Q: What does r²SCAN give for CsSc<sub>6</sub>Se<sub>8</sub> (cesium scandium selenide) (P2/m)?
A: The bulk modulus is 41 GPa.

Q: What does r²SCAN+rVV10 give for K<sub>2</sub>Ba<sub>2</sub>O<sub>3</sub> (potassium barium oxide) (R-3m)?
A: The bulk modulus is 47 GPa.